Simulation summary

| crystal | case | theory | remark | ⁷¹Ga NMR quadrupolar coupling parameter C_Q [MHz] | EFG tensor asymmetry |
|---|---|---|---|---|---|
| amorphous InGaZnO4 | Ga atom (bonded to 4 O; 3.92 Å from the defect) at an O vacancy (charge 0; the missing O was bonded to 3 In and 1 Ga; nearest metals Ga at 1.4 Å, In at 1.9 Å, In at 2.2 Å, In at 2.6 Å and Ga at 3.4 Å) | DFT (r2SCAN) | such values missed their lab check; a learned potential made the glass | 23.0 | 0.85 |